{"compound": "InSi2Sr5", "space_group": "I4/mcm, No. 140", "method": "r2SCAN", "elastic constant C11 [GPa]": 58.2, "elastic constant C12 [GPa]": 17.0, "elastic constant C13 [GPa]": 19.7, "elastic constant C33 [GPa]": 46.1, "elastic constant C44 [GPa]": 18.6, "elastic constant C66 [GPa]": 29.4}
{"compound": "Co3Fe4", "space_group": "C2/m, No. 12", "method": "r2SCAN", "elastic constant C46 [GPa]": -1.3}